According to LDA, ZrTiFe2 intermetallic (space group P4/mmm) (remark: doubtful: it includes the strain energy of another functional's geometry) has a ΔE_f of -0.38 eV atom⁻¹.
At the PBEsol level, BaRa3F8 (space group Pm-3m) shows a speed of sound (longitudinal, polycrystalline) of 3.703 km/s, a polycrystalline transverse sound velocity of 1.901 km/s and a θ_D from elastic constants of 231.0 K.
According to r2SCAN, Be5Se2Te3 (space group I-4m2) has a cell volume per atom of 20.4 Å³/atom.
At the PBEsol level, SrZnC2N4 (space group Cmcm) shows a ΔE_f of -0.49 eV atom⁻¹.